Simulation summary

| Formula | Symmetry | System | Functional | Remark | Result |
|---|---|---|---|---|---|
| In3GaSe3S | P3m1 | I substituting for Se (site 1 of 3), 1 in 12 | PBE+D3 | doubtful | M$_{tot}$ per cell 0.101 μB; largest single-site spin moment (m$_{max}$) 0.017 μB |
| ordered Sn$_{0.5}$Si$_{0.5}$O$_{2}$ | Cmmm | neutral Sn-site vacancy, 24-atom cell | WC | doubtful: the moment doesn't fit the electron count, so bands are partly filled on this k-mesh | M$_{tot}$ per cell 1.52 μB; largest single-site spin moment (m$_{max}$) 0.232 μB |
| ordered In$_{0.5}$Ga$_{0.5}$AlO$_{3}$ | Cm | Zn-on-Al substitution (site 2 of 2), 1 in 6 | PBEsol | doubtful | M$_{tot}$ per cell 1 μB |
| Hf3TiO8 | P-43m | neutral Hf vacancy, 24-atom cell | PBEsol | - | M$_{tot}$ per cell 4 μB; largest single-site spin moment (m$_{max}$) 0.460 μB |
| Hf3ZrO8 | Pmm2 | neutral Hf vacancy (site 2 of 2), 24-atom cell | PBEsol | doubtful: the moment doesn't fit the electron count, so bands are partly filled on this k-mesh | M$_{tot}$ per cell 1.722 μB; largest single-site spin moment (m$_{max}$) 0.322 μB |
| willemite-II trisilicon tetranitride | - | neutral N-site vacancy, 28-atom cell | PBEsol | - | M$_{tot}$ per cell 0.999 μB; largest single-site spin moment (m$_{max}$) 0.092 μB |
| Mg2SnSiN4 | I-4 | Cu substituting for Mg (site 1 of 2), 1 in 8 | PBEsol | doubtful: the moment doesn't fit the electron count, so bands are partly filled on this k-mesh | M$_{tot}$ per cell 0.777 μB; largest single-site spin moment (m$_{max}$) 0.345 μB |
| SbBN$_{2}$ | P$\bar{3}$m1 | neutral Sb-site vacancy, 32-atom cell | SCAN | doubtful | M$_{tot}$ per cell 3 μB |
| ordered InP$_{0.2}$As$_{0.8}$ | Cm | neutral In-site vacancy (site 2 of 5), 30-atom cell | LDA | - | M$_{tot}$ per cell 1.004 μB; largest single-site spin moment (m$_{max}$) 0.227 μB |
| ordered In$_{0.4}$Ga$_{0.2}$Al$_{0.4}$Sb | Cm | neutral Sb-site vacancy (next to 1 Al and 3 Ga), 30-atom cell | PBE | doubtful | M$_{tot}$ per cell 0.103 μB; largest single-site spin moment (m$_{max}$) 0.010 μB |
| trinickel tellurate | R3 | S-on-Te substitution, 1 in 4 | PBEsol | not the ground state | M$_{tot}$ per cell 24 μB; largest single-site spin moment (m$_{max}$) 1.555 μB |
| CuFeMn2O6 | R3 | neutral Fe-on-Cu antisite, 40-atom cell | r2SCAN | doubtful: the moment doesn't fit the electron count, so bands are partly filled on this k-mesh | M$_{tot}$ per cell 10.16 μB; largest single-site spin moment (m$_{max}$) 3.662 μB |
| GaAl$_{5}$N$_{6}$ | P3m1 | Si-on-Al substitution (site 3 of 5), 5% Si | HSE03 | doubtful | M$_{tot}$ per cell 0.000 μB; largest single-site spin moment (m$_{max}$) 0.000 μB |
| TaNbO5 | P2/m | N substituting for O (site 6 of 6), 5% N | PBEsol | doubtful: the cell isn't fully relaxed | M$_{tot}$ per cell 1 μB; largest single-site spin moment (m$_{max}$) 0.704 μB |
| thortveitite-type manganese(II) pyrovanadate | - | In-on-Mn substitution, 1 in 6 | LDA | not the ground state | M$_{tot}$ per cell 26 μB; largest single-site spin moment (m$_{max}$) 4.500 μB |
| lanthanum orthotantalate | Cmc2$_{1}$ | P-on-O substitution (site 3 of 4), 1 in 16 | PBEsol | - | M$_{tot}$ per cell 0.999 μB; largest single-site spin moment (m$_{max}$) 0.298 μB |